Calculated properties

Q: What does G0W0@ωB97X-D3(BJ)//ωB97X-D3(BJ) give for gaseous GaMe(SH) (name: methyl(sulfanyl)gallium) (remark: not checked against measurements)?
A: The negative of the energy of occupied level 7 relative to vacuum, counted from the highest, degenerate levels grouped is 14.2 eV, the negative of the energy of occupied level 8 relative to vacuum, counted from the highest, degenerate levels grouped is 14.4 eV, the negative of the energy of occupied level 9 relative to vacuum, counted from the highest, degenerate levels grouped is 14.6 eV, the negative of the energy of occupied level 10 relative to vacuum, counted from the highest, degenerate levels grouped is 22.1 eV, the negative of the energy of occupied level 11 relative to vacuum, counted from the highest, degenerate levels grouped is 22.2 eV and the negative of the energy of occupied level 12 relative to vacuum, counted from the highest, degenerate levels grouped is 26.2 eV.

Q: What does G0W0@ωB97X-D3(BJ)//ωB97X-D3(BJ) give for gaseous HfCl3(NEt2) (name: trichloro(diethylamido)hafnium) (remark: not checked against measurements)?
A: The negative of the energy of occupied level 7 relative to vacuum, counted from the highest, degenerate levels grouped is 12.8 eV, the negative of the energy of occupied level 8 relative to vacuum, counted from the highest, degenerate levels grouped is 13.1 eV, the negative of the energy of occupied level 9 relative to vacuum, counted from the highest, degenerate levels grouped is 13.5 eV, the negative of the energy of occupied level 10 relative to vacuum, counted from the highest, degenerate levels grouped is 13.6 eV, the negative of the energy of occupied level 11 relative to vacuum, counted from the highest, degenerate levels grouped is 14.1 eV and the negative of the energy of occupied level 12 relative to vacuum, counted from the highest, degenerate levels grouped is 15.0 eV.

Q: What does G0W0@ωB97X-D3(BJ)//ωB97X-D3(BJ) give for gaseous MoCl4(NMe2) (name: tetrachloro(dimethylamido)molybdenum) (remark: not checked against measurements)?
A: The negative of the energy of occupied level 7 relative to vacuum, counted from the highest, degenerate levels grouped is 12.2 eV, the negative of the energy of occupied level 8 relative to vacuum, counted from the highest, degenerate levels grouped is 12.5 eV, the negative of the energy of occupied level 9 relative to vacuum, counted from the highest, degenerate levels grouped is 12.9 eV, the negative of the energy of occupied level 10 relative to vacuum, counted from the highest, degenerate levels grouped is 13.3 eV, the negative of the energy of occupied level 11 relative to vacuum, counted from the highest, degenerate levels grouped is 13.5 eV and the negative of the energy of occupied level 12 relative to vacuum, counted from the highest, degenerate levels grouped is 13.9 eV.

Q: What does G0W0@ωB97X-D3(BJ)//ωB97X-D3(BJ) give for gaseous Si(NC4H8) (name: (pyrrolidino)silicon) (remark: not checked against measurements)?
A: The negative of the energy of occupied level 7 relative to vacuum, counted from the highest, degenerate levels grouped is 13.6 eV, the negative of the energy of occupied level 8 relative to vacuum, counted from the highest, degenerate levels grouped is 13.7 eV, the negative of the energy of occupied level 9 relative to vacuum, counted from the highest, degenerate levels grouped is 14.7 eV, the negative of the energy of occupied level 10 relative to vacuum, counted from the highest, degenerate levels grouped is 15.3 eV, the negative of the energy of occupied level 11 relative to vacuum, counted from the highest, degenerate levels grouped is 16.7 eV and the negative of the energy of occupied level 12 relative to vacuum, counted from the highest, degenerate levels grouped is 17.5 eV.